compound  space group  case  method  result
MoRu3  #194  -  HSE06  density of states within about 0.2 eV of the Fermi level 0.847 states/eV per atom
HgPbSe  #156  cell parameters taken from HgSnSe  LDA (VWN)  density of states within about 0.2 eV of the Fermi level 0.208 states/eV per atom; mean Fermi velocity 7.600 10⁵ m/s
FeRh4Ge3  #123  -  HSE06  density of states within about 0.2 eV of the Fermi level 0.392 states/eV per atom; spin polarisation near the Fermi level -12.81 %; largest spin moment on one atom 3.580 μB
CuO  #131  uniaxially strained by +2.4% along [001], zero transverse strain  r2SCAN  density of states within about 0.2 eV of the Fermi level 0.555 states/eV per atom; mean Fermi velocity 2.985 10⁵ m/s; Drude plasma energy (mean over directions) 3.609 eV; Drude plasma energy (in the basal plane) 2.985 eV; Drude plasma energy (along c) 4.610 eV; resistivity times mean free path, ρλ (mean over directions) 12.28 10⁻¹⁶ Ω m²